DFT results

rev-vdW-DF2 predicts that Ru(Me-amd)2(CO)2 adsorbed on Ru(0001) precovered with 5.0 O per nm² (1.59 nm² cell, Me-amd: N,N'-dimethylacetamidinate) has a d$_{max}$(Ru-C) within the adsorbate of 2.18 angstrom and a d$_{max}$(C-O) within the adsorbate of 1.21 angstrom.